Calculated properties

| Formula | Symmetry | Case | Theory | Result |
|---|---|---|---|---|
| ordered Ga₀.₅Al₀.₅N | Pmmn | strained +3% in shear between [010] and [001] | DFT-r2SCAN | mean distance to the nearest neighbour 2.036 Å; shortest distance from Ga to its first shell of neighbours 2.062 Å; longest distance from Ga to its first shell of neighbours 2.118 Å |
| Sr₂CdI₆ | C2/m | cell parameters taken from Sr₂MgI₆ | r²SCAN+rVV10 | mean distance to the nearest neighbour 3.123 Å; mean distance from the Cd site to its 6 nearest neighbours 3.044 Å |
| HfCoGe₂ | P4/nmm | +4.5% biaxial strain in (110), no Poisson relaxation | DFT-r2SCAN | mean distance to the nearest neighbour 2.560 Å; shortest distance from Ge to its first shell of neighbours 2.372 Å; longest distance from Ge to its first shell of neighbours 2.970 Å |
| MgRuSn | Pmmm | cell parameters taken from MgRuGa | DFT-r2SCAN | mean distance to the nearest neighbour 2.569 Å; mean distance from the Sn site to its 4 nearest neighbours 2.495 Å |
| Mg₂Zn₅Se₇ | R3m | cell parameters taken from Mg₂Zn₅S₇ | DFT-r2SCAN | mean distance to the nearest neighbour 2.357 Å; mean distance from the Se site to its 4 nearest neighbours 2.368 Å |
| ordered Si₀.₅Ge₀.₅ | Amm2 | strained +1.5% in shear between [100] and [001] | DFT-HSE06 | mean distance to the nearest neighbour 2.390 Å; shortest distance from Si to its first shell of neighbours 2.378 Å; longest distance from Si to its first shell of neighbours 2.413 Å |
| ordered Si₀.₅Ge₀.₁₂₅Sn₀.₃₇₅ | Pmm2 | +1.6% biaxial strain in (010), no Poisson relaxation | DFT-r2SCAN | mean distance to the nearest neighbour 2.515 Å; shortest distance from Si to its first shell of neighbours 2.440 Å; longest distance from Si to its first shell of neighbours 2.620 Å |
| ZnN₆ | P2₁/c | +1.5% biaxial strain in (100), no Poisson relaxation | r²SCAN+D3(BJ) | mean distance to the nearest neighbour 1.279 Å; shortest distance from Zn to its first shell of neighbours 1.981 Å; longest distance from Zn to its first shell of neighbours 2.036 Å |
| Ti₂Co₃Al | R3̄m | cell parameters taken from Sc₂Co₃Al | DFT-r2SCAN | mean distance to the nearest neighbour 2.516 Å; mean distance from the Ti site to its 16 nearest neighbours 2.915 Å |
| TiNbMoZn | P4mm | -3% [001] uniaxial strain, lateral dimensions fixed | DFT-r2SCAN | mean distance to the nearest neighbour 2.711 Å; shortest distance from Mo to its first shell of neighbours 2.714 Å; longest distance from Mo to its first shell of neighbours 3.259 Å |
| Zr₂SbS | R3m | cell parameters taken from Ti₂SbS | DFT-r2SCAN | mean distance to the nearest neighbour 2.532 Å; mean distance from the Zr site to its 3 nearest neighbours 2.445 Å |
| half-Heusler LiZnP | - | -3% biaxial strain in (111), no Poisson relaxation | DFT-r2SCAN | mean distance to the nearest neighbour 2.409 Å; shortest distance from Li to its first shell of neighbours 2.414 Å; longest distance from Li to its first shell of neighbours 2.440 Å |
| 4H-Ge | - | -2.4% [112̄0] uniaxial strain, lateral dimensions fixed | DFT-HSE06 | mean distance to the nearest neighbour 2.431 Å; shortest distance from Ge to its first shell of neighbours 2.431 Å; longest distance from Ge to its first shell of neighbours 2.466 Å |
| In₄Al₃P₆Sb | Cm | strained +3% in shear between [001] and [010] | DFT-HSE06 | mean distance to the nearest neighbour 2.437 Å; shortest distance from Al to its first shell of neighbours 2.365 Å; longest distance from Al to its first shell of neighbours 2.616 Å |
| Pd₃Au | I4/mmm | -2.25% biaxial strain in (100), no Poisson relaxation | DFT-r2SCAN | mean distance to the nearest neighbour 2.737 Å; shortest distance from Au to its first shell of neighbours 2.742 Å; longest distance from Au to its first shell of neighbours 2.771 Å |
| Pb₃SeTe₂ | Immm | +2% biaxial strain in (001), no Poisson relaxation | DFT-HSE06 | mean distance to the nearest neighbour 3.199 Å; shortest distance from Se to its first shell of neighbours 3.134 Å; longest distance from Se to its first shell of neighbours 3.274 Å |
| Sr₂Ca₄TeSe₅ | C2 | strained +3.38% in shear between [100] and [010] | DFT-HSE06 | mean distance to the nearest neighbour 2.991 Å; shortest distance from Te to its first shell of neighbours 3.066 Å; longest distance from Te to its first shell of neighbours 3.244 Å |
| Ba₂CdIn | Fm3̄m | cell parameters taken from Ba₂ZnIn | DFT-r2SCAN | mean distance to the nearest neighbour 3.627 Å; mean distance from the Cd site to its 8 nearest neighbours 3.627 Å |
| NaNbF₆ | Fm3̄m | cell parameters taken from InNbF₆ | DFT-HSE06 | mean distance to the nearest neighbour 2.018 Å; mean distance from the Na site to its 6 nearest neighbours 2.806 Å |
| HfNbN₂ | P3̄m1 | cell parameters taken from HfZrN₂ | DFT-r2SCAN | mean distance to the nearest neighbour 2.265 Å; mean distance from the Nb site to its 6 nearest neighbours 2.276 Å |
| Si₃GeSn₂ | P3m1 | -2.25% biaxial strain in (0001), no Poisson relaxation | DFT-HSE06 | mean distance to the nearest neighbour 2.444 Å; shortest distance from Ge to its first shell of neighbours 2.451 Å; longest distance from Ge to its first shell of neighbours 2.630 Å |
| SrZnAgSn2 | I-4m2 | on the lattice of SrMgAgSn2 | DFT-r2SCAN | mean distance to the nearest neighbour 2.976 Å; mean distance from the Zn site to its 4 nearest neighbours 2.820 Å |
| CaAu₂Ge₂ | I4/mmm | cell parameters taken from CaPd₂Ge₂ | DFT-r2SCAN | mean distance to the nearest neighbour 2.604 Å; mean distance from the Au site to its 4 nearest neighbours 2.548 Å |
| Zn2Sc2Zr | I4/mmm | on the lattice of Mg2Sc2Zr | DFT-r2SCAN | mean distance to the nearest neighbour 3.065 Å; mean distance from the Zn site to its 12 nearest neighbours 3.097 Å |
| Ni₂InF₈ | C2/m | cell parameters taken from Pd₂InF₈ | r²SCAN+rVV10 | mean distance to the nearest neighbour 1.910 Å; mean distance from the Ni site to its 4 nearest neighbours 1.900 Å |
| CaO | - | strained +3% in shear between [110] and [001] | DFT-r2SCAN | mean distance to the nearest neighbour 2.405 Å; shortest distance from Ca to its first shell of neighbours 2.405 Å; longest distance from Ca to its first shell of neighbours 2.405 Å |
| SnHf2SiO8 | Cmmm | on the lattice of SnGe2SiO8 | DFT-r2SCAN | mean distance to the nearest neighbour 1.812 Å; mean distance from the Hf site to its 6 nearest neighbours 1.977 Å |
| MgGeZn₂O₄ | Pmm2 | cell parameters taken from MgSnZn₂O₄ | rVV10 | mean distance to the nearest neighbour 2.023 Å; mean distance from the Ge site to its 4 nearest neighbours 2.130 Å |
| TaAu | P4/nmm | cell parameters taken from TaPt | DFT-r2SCAN | mean distance to the nearest neighbour 2.776 Å; mean distance from the Au site to its 14 nearest neighbours 2.975 Å |
| YLi₅F₈ | I4̄m2 | cell parameters taken from LaLi₅F₈ | DFT-HSE06 | mean distance to the nearest neighbour 1.989 Å; mean distance from the Y site to its 8 nearest neighbours 2.329 Å |
| ordered Nb₀.₅Ta₁.₅Si | Fmm2 | cell parameters taken from HfTa₃Si₂ | DFT-r2SCAN | mean distance to the nearest neighbour 2.620 Å; mean distance from the Nb site to its 15 nearest neighbours 3.049 Å |
| CuAu₂AsTe₄ | I4̄2m | - | DFT-r2SCAN | mean distance to the nearest neighbour 2.617 Å; lattice constant a 6.135 Å; lattice constant c 12.46 Å; mean distance from the Te site to its 4 nearest neighbours 2.672 Å |